Formula  Symmetry  System  Theory  Remark  Result
Co5Fe3Pt2  P4/mmm  -  MACE-MPA-0 (machine-learned potential)  -  elastic modulus C44 135.8 GPa
RuNi2AgAl4  P4/mmm  Li substituting for Ag, 1 in 4  DFT (PBE)  doubtful: it includes the strain energy of another functional's geometry  substitution energy E_sub -0.50 eV
Si3C2Ge  Imm2  -  DFT (PBEsol)  -  N(E) within ~0.2 eV of EF 0.133 states/eV per atom
t-hafnium(IV) oxide(100) surface  -  5.3 Å thick film  HSE06@PBE  -  VBM depth below vacuum 5.88 eV